DFT results

C2H4N2Te2 (space group P21/c) by DFT-r2SCAN (remark: doubtful) => hole effective mass (harmonic mean over directions) 1.047 m0
monoclinic As2Te3 by PBEsol+D3 (remark: doubtful) => hole effective mass (harmonic mean over directions) 0.148 m0; vs experiment: hole mass = 0.5 m_e